r2SCAN+SOC run on MgPd3In3 [R-3m], Pb substituting for In, 1 in 12 finished: density of states within about 0.4 eV of the Fermi level = 0.391 states/eV per atom